First-principles data

Crystal, Space group, System, Functional, Remark, Result
amorphous Al2O3 surface with an OH density of 7.2 nm⁻², -, "reaction O-H* + SiH2Cl2 → O-SiH2Cl* + HCl, 1.11 nm² periodic slab, gas held at 10 Pa", transition-state theory on rev-vdW-DF2//r2SCAN+rVV10, this method missed its lab check on sticking probabilities; includes a surface proton's move; one patch of a glass that a learned potential made; other bonds change too; the saddle covers only part of the step; the slab has a lower form, "log10(net TOF / s⁻¹) at 150 °C, without competing reactions 4.4; log10(net TOF / s⁻¹) at 250 °C, without competing reactions 4.3; log10(net TOF / s⁻¹) at 350 °C, without competing reactions 4.1; log10(net TOF / s⁻¹) at 450 °C, without competing reactions 3.6"
overlayer of CN on the N-terminated (10-11) surface of ε-TaN, -, periodic surface cell of 1.12 square nanometres, rev-vdW-DF2, "not checked against measurements; at best metastable in rev-vdW-DF2; a forced packing, past saturation; lies above a mixture of thinner and denser layers in rev-vdW-DF2", "mean formation energy per adsorbate at 11.6 per nm², referenced to CH4(g), NH3(g) and H2(g) 2.66 eV"
orthorhombic TiSi2, Fddd, "C54, lattice parameters b < a < c, under purely uniaxial tensile stress in the [110] direction", DFT-r2SCAN, -, minimum Si–Si distance at maximum stress among atoms that are neighbors in the unstrained crystal 2.49 angstrom; max. Si-Si interatomic distance at max. stress (zero-strain neighbor list) 3.24 angstrom; min. Ti-Si distance at max. stress (neighbors defined at zero strain) 2.58 angstrom; max. Ti-Si interatomic distance at max. stress (zero-strain neighbor list) 3.15 angstrom
bare cobalt(0001), -, "MoO2Cl2 adsorbed on a full inhibitor layer of aniline (bound by aniline → C6H6N* + ½ H2; 2.0 per nm²), 1.47 nm² periodic slab model", optB88-vdW//r2SCAN+rVV10, "not checked against measurements; the inhibitors move aside, over an unknown barrier", "adsorption energy of the intact molecule, negative when bound -1.36 eV"
amorphous In-Ga-Zn oxide (In:Ga:Zn = 1:1:2), -, "Ga atom (bonded to 4 O; 3.21 Å from the defect) at interstitial H (charge -1; as H on metal; nearest metals Ga at 1.6 Å, Zn at 1.9 Å, Zn at 2.3 Å, In at 3.0 Å and Zn at 3.2 Å)", LAK on r2SCAN geometries, such values missed their lab check; a learned potential made the glass; usually not the lowest form at this charge; includes a lasting rearrangement of the glass, gallium-71 quadrupolar coupling C_Q -13.1 MHz
CH2CH* → CH2* + CH* on Co/Si-terminated CoSi(100), -, -, RPBE//rev-vdW-DF2, -, barrier height from the adsorbed reactant to the transition state 1.65 eV
amorphous SiO2 surface with an OH density of 4.1 nm⁻², -, "reaction O-H* + Ru(cymene)(chd) → O-Ru(chd)(cymene·H)* (Ru(cymene)(chd) = (1,3-cyclohexadiene)(p-cymene)ruthenium) at a full inhibitor layer of acetic acid (bound by AcOH + OH* → C2H3O2* + H2O; 3.4 per nm²), less one molecule per cell,, 1.45 nm² periodic slab model", r2SCAN+rVV10, not checked against measurements; one patch of a glass that a learned potential made; the slab has a lower form, "reaction energy before product desorption, relative to the separated reactants 0.10 eV"
amorphous-phase Zn2SiO4, -, "reaction Zn-O + H2O → Zn-OH + H-O of one molecule with one Zn-O bond, lowest among the bonds of this kind examined", rev-vdW-DF2 on r2SCAN+rVV10 geometries, "barely checked against measurements; a learned potential made the glass; probably about 0.2 eV too low, to judge by coupled cluster on molecules; the search is unsure in glasses with a metal; the molecule may have easier ways to react; the attacked bond doesn't fully break", transition-state energy relative to the gas-phase molecule and pristine glass -0.53 eV